DFT results

crystal; system; theory; remark; result
hydroxylated m-HfO2(-111) slab with 2.3 singly coordinated and 2.3 bridge-bonded OH groups per nm² of surface; "C atom (in C12H14Hf; bonded to 3 C and Hf; C-C 1.41 to 1.49 Å, C-Hf 2.61 Å) of the adsorbed product of the step O-H* + O-Hf(MeCp)2(OMe)* → (O)2Hf(MeCp)2* + MeOH (earlier: Hf(MeCp)2Me(OMe) binds at O-H and loses Me as CH4), coverage 0.76 per nm²"; PBEsol ΔSCF on r2SCAN+rVV10 geometries; "not checked against measurements; the product may have lower forms"; core-level C 1s binding-energy shift (relative to C bonded to 3 C and Hf in gaseous Hf(MeCp)2Me(OMe)) 0.06 eV
bare Cu(111) slab; "C atom (bonded to 3 H and Si; one of 3 alike) of intact adsorbed SiMe3(OMe), coverage 1.14 per nm²"; RPBE ΔSCF on r2SCAN+rVV10 geometries; "not checked against measurements; the hole is probably overscreened in this small cell"; core-level C 1s binding-energy shift (relative to C bonded to 3 H and Si in gaseous SiMe3(OMe), after adding the adsorbate-free surface's work function) -1.03 eV